Ga1 N1, substitutional Y on the Ga site (Y_Ga), charge 0, atom: N with 4 Ga at 1.98 to 1.99 Å and 1 Y at 3.09 Å, 3.1 Å from the defect
functional: HSE06 ΔSCF on r2SCAN geometries
remark: such values missed their lab check
core-level N 1s binding-energy shift (relative to the perfect crystal): 0.16 eV